DFT results

Q: What does PBEsol + Landauer transport give for the Σ21 (4-21)[11-2] symmetric tilt grain boundary in rock-salt ZrN (remark: the same calculation in r2SCAN missed its lab check on pure metals' clean boundaries)?
A: The specific resistance (resistance × area) is 1.65 fΩ m², the average reflection probability R is 64.8 % and the area-normalized Landauer conductance is 0.3941 ×10¹⁵ S/m².

Q: What does PBEsol + Landauer transport give for the bcc-V(110)/hcp-Ru(0001) interface (listed bottom to top, strain ≤ 2.5%, close-packed rows parallel) (remark: the same calculation in r2SCAN missed its lab check; an idealized interface; its magnetic state is unsure)?
A: The specific resistance (resistance × area) is 0.561 fΩ m², the mean electron reflection probability for incidence from the lower V is 56.9 %, the electron reflection coefficient R (mean), top Ru side incidence is 45.5 % and the area-normalized Landauer conductance is 0.9132 ×10¹⁵ S/m².